First-principles data

compound; space group; system; theory; remark; result
Cs2GeAs2; Ibam; Te substituting for As, 1 in 12; DFT-HSE06; -; "calculated widest gap in the density of states around E_F 0.735 eV; calculated gap between the highest occupied and lowest unoccupied levels 0.569 eV; net spin magnetisation per cell 1 μB; largest local spin magnetic moment μ_spin 0.127 μB"
delta′-NbN; -; Lu(Nb) center, sublattice concentration 1/18; rev-vdW-DF2; -; DOS near E_F (about ±0.4 eV) 0.271 states/eV per atom
Hf₃Ti₂W₃C₄; P3m1, trigonal; Ti(Hf)[0] center (site 3 of 3), 48-atom cell, chemical potentials of the pure elements; SG4; doubtful: it includes the strain energy of another functional's geometry; E_form 0.1 eV
AgGaOS; P2₁/c, monoclinic; (001) surface plane, slab thickness = 14.6 Å; DFT (LDA); -; IP 6.3 eV
HfPd₅Al; P4/mmm, tetragonal; Ti(Hf) center, 12.5% Ti substitution; MS-PBEl; -; DOS near E_F (about ±0.4 eV) 0.235 states/eV per atom
MgZrPtAg; F-43m; (110) surface, 4.6 Å film; r2SCAN+SOC; -; work function 4.1 eV
TaReSi; P6̄2m, hexagonal; (101̄0) surface plane, slab thickness = 5.9 Å; r2SCAN+SOC; -; surface energy 2.8 J/m^2
TeO₃; -; N(O) center in a sheet, sublattice concentration 1/24; HLE17; -; "calculated widest gap in the density of states around E_F 2.260 eV; calculated gap between the highest occupied and lowest unoccupied levels 2.260 eV"
In2GaPSb2; P3m1; (11-20) surface, 6.5 Å film; TASK; -; IP 4.9 eV
LiCrSe₂; P3̄m1, trigonal; (112̄0) surface plane, slab thickness = 10.9 Å; LDA+U; -; electron affinity 5.4 eV
ordered Sr₀.₅Ca₁.₅SCl₂; Pm, monoclinic; -; PET-OMat-S+D3(BJ) (machine-learned potential); -; ΔE_f -2.5 eV atom⁻¹
ordered Ga₀.₁₂₅Al₀.₈₇₅N; Amm2, orthorhombic; V(Al)[0] center (site 1 of 5), supercell of 48 atoms; DFT-r2SCAN; -; "average outward displacement of the defect's nearest neighbors 0.138 Å; maximum displacement of a host atom from its unrelaxed position 0.327 Å"